Simulation summary

A Zn atom (bonded to 4 O at 1.90 to 2.10 Å) in amorphous In-Zn oxide (In:Zn = 1:3) (defect-free, quenched sample 3) was studied in r2SCAN with semicore states (remark: such values missed their lab check; a learned potential made the glass; the sign means little, as η is near 1), where its ⁶⁷Zn quadrupole coupling C_Q (eQV_zz/h) equals -19.9 MHz. Within r2SCAN with semicore states, a Zn atom (bonded to 4 O at 1.91 to 2.03 Å) in InGaZnO4 in the amorphous state (defect-free, melt-quenched sample 3) (remark: such values missed their lab check; a learned potential made the glass) is found to have a ⁶⁷Zn quadrupole coupling C_Q (eQV_zz/h) of 17.9 MHz. Within HSE06 on r2SCAN geometries, a Zn atom (bonded to 4 O; 3.43 Å from the defect) at an O vacancy (charge 0; the missing O was bonded to 1 In, 1 Ga and 2 Zn; nearest metals Ga at 1.6 Å, Zn at 1.7 Å, In at 2.4 Å, Zn at 2.6 Å and Zn at 3.3 Å) in a-In–Ga–Zn–O with cation ratio In:Ga:Zn = 1:1:4 (remark: such values missed their lab check; a learned potential made the glass) is found to have a ⁶⁷Zn quadrupole coupling C_Q (eQV_zz/h) of -19.5 MHz. Within LAK on r2SCAN geometries, a Zn atom (bonded to 4 O at 1.90 to 2.00 Å) in amorphous In-Zn oxide (In:Zn = 1:1) (defect-free, quenched sample 4) (remark: such values missed their lab check; a learned potential made the glass) is found to have a ⁶⁷Zn quadrupole coupling C_Q (eQV_zz/h) of -13.6 MHz.